According to r2SCAN, CsCl-type ReAl has a theoretical density of 12.60 g/cc, a cohesive energy E<sub>c</sub> of 5.57 eV per atom and a Fermi-level density of states of 1.033 per eV per atom. According to r2SCAN, of the electrons alone, at long wavelengths, monoclinic LuSbO<sub>4</sub> in C2/c, No. 15 has an index of refraction of 2.041 and an optical birefringence of 0.089. At the HSE06 level, Li4TeO5 in P-1 shows a theoretical direct band gap of 5.08 eV. According to r2SCAN, quasi-harmonic to first order, tetragonal LaCo<sub>4</sub>B<sub>4</sub> in P4<sub>2</sub>/n, No. 86 has a r²SCAN orientation-averaged coefficient of linear thermal expansion at 300 K of 7.3 ppm/K, a r²SCAN mean coefficient of linear thermal expansion (CLTE) between 300 and 1000 K of 8.8 ppm/K, a Grüneisen γ (300 K, r²SCAN) of 1.49 and an α<sub>V</sub> B<sub>T</sub> (300 K, r²SCAN) of 4.56 MPa/K.